{"formula": "barium lanthanum fluoride BaLaF5", "sg": "C2/c", "xc": "r2SCAN + SOC", "valence-band spin splitting Δv [meV]": 0.00, "valence-band spin-splitting coefficient α [eV Å]": 0.00, "SOC-induced conduction-band spin splitting [meV]": 0.00, "conduction-band spin-splitting coefficient α [eV Å]": 0.00}
{"formula": "strontium calcium manganese telluride SrCaMnTe3", "sg": "Cmcm", "xc": "r2SCAN+rVV10", "average Bader charge of Sr [e]": 1.51, "average Bader charge of Ca [e]": 1.46, "average Bader charge of Mn [e]": 0.86, "average Bader charge of Te [e]": -1.28}
{"formula": "PS3Se2Y6", "sg": "C2/m", "xc": "DFT-r2SCAN", "cell volume per atom [Å³/atom]": 22.4}
{"formula": "C16H13BrO2", "sg": "P21", "xc": "r2SCAN+rVV10", "shortest C–H distance [Å]": 1.08, "shortest C–O distance [Å]": 1.23, "shortest C–C distance [Å]": 1.35, "shortest C–Br distance [Å]": 1.91}
{"formula": "ordered BaZr0.75Ti0.25O3", "sg": "I4mm", "xc": "DFT-r2SCAN", "Ti quadrupolar coupling constant CQ (absolute value) [MHz]": 0.476, "highest-frequency Ti NQR line [MHz]": 0.102}
{"formula": "potassium yttrium cadmium selenide KYCdSe3", "sg": "Cmcm", "xc": "r2SCAN+rVV10", "principal EFG component Vzz at the Cd site [×10²¹ V/m²]": -6.66, "Cd-site field-gradient asymmetry parameter": 0.29}
{"formula": "LaAu3Sn", "sg": "Cmcm", "xc": "DFT-r2SCAN", "interband ε2 at 0.5 eV": 85, "interband ε2 at 0.75 eV": 58, "interband ε2 at 1 eV": 36, "interband ε2 at 1.25 eV": 25, "interband ε2 at 1.5 eV": 19, "interband ε2 at 2 eV": 17}
{"formula": "lanthanum lutetium oxide LaLuO3", "sg": "R-3", "xc": "DFT-r2SCAN", "shear modulus μ [GPa]": 49.7, "elastic modulus [GPa]": 132, "ν": 0.33, "calculated density [g/cm^3]": 7.75, "bulk modulus [GPa]": 126, "universal anisotropic index": 0.48}